Calculated properties

* pristine Cu2O(111), surface Cu atom (bonded to O, and to F of the adsorbate; 1.1 Å below the adsorbate-free surface's top heavy atom; one of 4 alike) beside reacted NF3 (split into NO (with O from the slab, with no bond to the surface) and 3 × F (on Cu)), coverage 0.81 per nm²: r2SCAN+rVV10 (remark: another termination may be more stable; the surface is metastable, as it has a lower form; includes a rearrangement of the slab; other products may be lower) bond length Cu-O 1.90 Å, bond length Cu-F (to the adsorbate) 2.01 Å